First-principles data

Compound	Space group	Method	Result
Na3Co(CO3)(PO4)	#4	r²SCAN+U shifted to the HSE06 gap	static refractive index n(0) 1.59; electronic contribution to the dielectric constant 2.53; 589 nm refractive index 1.60; long-wavelength birefringence 0.073; birefringence (λ = 589 nm) 0.077; Abbe number 60
C7H5FO2	#14	r²SCAN+rVV10 shifted to the HSE06 gap	static refractive index n(0) 1.77; electronic contribution to the dielectric constant 3.12; 589 nm refractive index 1.82; long-wavelength birefringence 0.346; birefringence (λ = 589 nm) 0.394; Abbe number 20
YCrW2O8	#13	r²SCAN+U shifted to the HSE06 gap	static refractive index n(0) 2.59; electronic contribution to the dielectric constant 6.69; 589 nm refractive index 2.24; long-wavelength birefringence 0.217; birefringence (λ = 589 nm) 0.770; photon energy hν at the 1 per micron onset of direct absorption 0.95 eV
LaFeF6	Fm-3m	r²SCAN+U shifted to the HSE06 gap	static refractive index n(0) 1.43; electronic contribution to the dielectric constant 2.04; 589 nm refractive index 1.44; Abbe number 52; photon energy hν at the 1 per micron onset of direct absorption 6.33 eV; calculated optical absorption onset relative to Eg 0.84 eV
RbTiBr5	#44	r²SCAN+rVV10 shifted to the HSE06 gap	static refractive index n(0) 1.83; electronic contribution to the dielectric constant 3.35; 589 nm refractive index 1.94; long-wavelength birefringence 0.102; birefringence (λ = 589 nm) 0.137; Abbe number 8.6
La2ThSe5	#62	r²SCAN+rVV10 shifted to the HSE06 gap	static refractive index n(0) 2.84; electronic contribution to the dielectric constant 8.05; 589 nm refractive index 3.15; long-wavelength birefringence 0.031; birefringence (λ = 589 nm) 0.063; photon energy hν at the 1 per micron onset of direct absorption 2.40 eV
Tl3Sr2USe6	#12	r²SCAN+rVV10 shifted to the HSE06 gap	static refractive index n(0) 2.66; electronic contribution to the dielectric constant 7.08; 589 nm refractive index 3.14; long-wavelength birefringence 0.139; birefringence (λ = 589 nm) 0.244; photon energy hν at the 1 per micron onset of direct absorption 1.97 eV
Mg2TiSnO6	#146	r²SCAN shifted to the HSE06 gap	static refractive index n(0) 1.99; electronic contribution to the dielectric constant 3.94; 589 nm refractive index 2.03; long-wavelength birefringence 0.042; birefringence (λ = 589 nm) 0.045; Abbe number 30
CaCeGeO5	#15	r²SCAN shifted to the HSE06 gap	static refractive index n(0) 1.88; electronic contribution to the dielectric constant 3.52; 589 nm refractive index 1.92; long-wavelength birefringence 0.085; birefringence (λ = 589 nm) 0.096; Abbe number 30
BaSr3Sn2	#26	r²SCAN shifted to the HSE06 gap	static refractive index n(0) 3.71; electronic contribution to the dielectric constant 13.7; 589 nm refractive index 3.69; long-wavelength birefringence 0.064; birefringence (λ = 589 nm) 0.282; photon energy hν at the 1 per micron onset of direct absorption 0.64 eV
Rb2TeOF4	Cmcm	r²SCAN shifted to the HSE06 gap	static refractive index n(0) 1.57; electronic contribution to the dielectric constant 2.48; 589 nm refractive index 1.59; long-wavelength birefringence 0.021; birefringence (λ = 589 nm) 0.021; Abbe number 48
C11H12Cl2N6O	P-1	r²SCAN+rVV10 shifted to the HSE06 gap	static refractive index n(0) 1.81; electronic contribution to the dielectric constant 3.28; 589 nm refractive index 1.86; long-wavelength birefringence 0.332; birefringence (λ = 589 nm) 0.383; Abbe number 20
Sr3Sc2Si3O12	#230	r²SCAN shifted to the HSE06 gap	static refractive index n(0) 1.77; electronic contribution to the dielectric constant 3.14; 589 nm refractive index 1.79; Abbe number 56; photon energy hν at the 1 per micron onset of direct absorption 6.11 eV; calculated optical absorption onset relative to Eg 0.60 eV
SrMgSnSe4	Fdd2	r²SCAN+rVV10 shifted to the HSE06 gap	static refractive index n(0) 2.41; electronic contribution to the dielectric constant 5.79; 589 nm refractive index 2.59; long-wavelength birefringence 0.178; birefringence (λ = 589 nm) 0.248; Abbe number 8.4
AcCo2PaO6	#148	r²SCAN+U shifted to the HSE06 gap	static refractive index n(0) 1.96; electronic contribution to the dielectric constant 3.82; 589 nm refractive index 2.00; long-wavelength birefringence 0.051; birefringence (λ = 589 nm) 0.059; Abbe number 33
CrP4O12	C2/c	r²SCAN+U shifted to the HSE06 gap	static refractive index n(0) 2.38; electronic contribution to the dielectric constant 5.69; 589 nm refractive index 1.35; long-wavelength birefringence 0.865; birefringence (λ = 589 nm) 0.746; photon energy hν at the 1 per micron onset of direct absorption 0.74 eV
Ca4AsS2Cl	#139	r²SCAN shifted to the HSE06 gap	static refractive index n(0) 2.27; electronic contribution to the dielectric constant 5.17; 589 nm refractive index 2.48; long-wavelength birefringence 0.027; birefringence (λ = 589 nm) 0.105; photon energy hν at the 1 per micron onset of direct absorption 2.29 eV
La3Al2RhO9	#164	r²SCAN shifted to the HSE06 gap	static refractive index n(0) 2.14; electronic contribution to the dielectric constant 4.57; 589 nm refractive index 2.18; long-wavelength birefringence 0.005; birefringence (λ = 589 nm) 0.006; Abbe number 35
Rb3SrCd2Br9	#164	r²SCAN+rVV10 shifted to the HSE06 gap	static refractive index n(0) 1.78; electronic contribution to the dielectric constant 3.19; 589 nm refractive index 1.83; long-wavelength birefringence 0.000; birefringence (λ = 589 nm) 0.001; Abbe number 24
Na2ZrPoO6	R-3	r²SCAN shifted to the HSE06 gap	static refractive index n(0) 2.07; electronic contribution to the dielectric constant 4.28; 589 nm refractive index 2.17; long-wavelength birefringence 0.007; birefringence (λ = 589 nm) 0.018; Abbe number 11
Rb2Ca2BiP	#99	r²SCAN+rVV10 shifted to the HSE06 gap	static refractive index n(0) 2.48; electronic contribution to the dielectric constant 6.13; 589 nm refractive index 2.95; long-wavelength birefringence 0.001; birefringence (λ = 589 nm) 0.118; photon energy hν at the 1 per micron onset of direct absorption 1.80 eV
Nb2WO6	#136	r²SCAN+U shifted to the HSE06 gap	static refractive index n(0) 3.36; electronic contribution to the dielectric constant 11.3; 589 nm refractive index 2.60; long-wavelength birefringence 0.798; birefringence (λ = 589 nm) 0.439; photon energy hν at the 1 per micron onset of direct absorption 0.89 eV
Rb3KNa2Br6	#12	r²SCAN+rVV10 shifted to the HSE06 gap	static refractive index n(0) 1.64; electronic contribution to the dielectric constant 2.67; 589 nm refractive index 1.66; long-wavelength birefringence 0.004; birefringence (λ = 589 nm) 0.005; Abbe number 37
RbBe2PuF8	#155	r²SCAN shifted to the HSE06 gap	static refractive index n(0) 1.42; electronic contribution to the dielectric constant 2.01; 589 nm refractive index 1.42; long-wavelength birefringence 0.002; birefringence (λ = 589 nm) 0.001; Abbe number 92